DFT results

We ran PET-OMat-S (machine-learned potential) on ZrTiInC (space group P-6m2, #187) and found that its ΔEf is -0.69 eV per atom.